DFT results

| Compound | System | Functional | Remark | Result |
|---|---|---|---|---|
| H_i near the Al2O3/GaN(0001) interface | 5.1 Å into GaN from interface 2, N face (000-1) of GaN against Al2O3, bonded to 1 N at charge +1 and to 3 Ga at charge -1 | HSE06 hybrid DFT | one site in one model; a metastable level; this method missed its lab check | transition level above valence band of GaN (0/-1) 1.94 eV; transition level below conduction band of GaN (0/-1) 1.27 eV; transition level above valence band of amorphous Al2O3 (0/-1) 3.43 eV; transition level below conduction band of amorphous Al2O3 (0/-1) 2.01 eV |
| missing N atom near the interface of a SiO2 film on GaN(1-100) | 0.6 Å into GaN from interface 2, local environment 3 Ga + 1 Si | r2SCAN meta-GGA | one site in one model; one charge is only metastable; the defect moves or rebonds away from this site; the same calculation in HSE06 missed its lab check | transition level above valence band of GaN (+1/0) 2.52 eV; transition level above valence band of GaN (+1/-1) 2.50 eV; transition level above valence band of GaN (0/-1) 2.49 eV |